{"compound": "Hg5SSeTe3", "space_group": "R3m", "system": "+2% uniaxial strain along [0001], other dimensions held", "method": "Stillinger-Weber (force field)", "lowest optical-branch frequency at the BZ center (negative for an imaginary mode) [cm⁻¹]": 22.79}